Computed values

Crystal  Case  Functional  Remark  Broken back-bond count per simulation cell
Cl-adsorbed Rh(111) (θ = 5.4 Cl/nm², initially adsorbate-free surface)  simulation cell with a 0.75 nm² cross-section parallel to the surface  r2SCAN+rVV10  r2SCAN+rVV10's magnetism here may be an artefact  0
restructured C54 TiSi₂(001) with 7.7 I nm⁻² adsorbed on the initially bare surface  simulation cell with a 1.57 nm² cross-section parallel to the surface  r2SCAN+rVV10  a rebuilt layer, which a real surface needn't reach  17
surface obtained by adsorbing 1.6 HBr per nm² on the bare (001) face of anatase TiO₂  simulation cell with a 1.28 nm² cross-section parallel to the surface  r2SCAN+rVV10  a rebuilt layer, which a real surface needn't reach; the starting surface has a lower form  5
initially bare Ru(10-10), after adsorbing 4.4 Cl per nm²  0.92 nm² cell  r2SCAN+rVV10  its electronic state is in doubt; r2SCAN+rVV10's magnetism here may be an artefact  0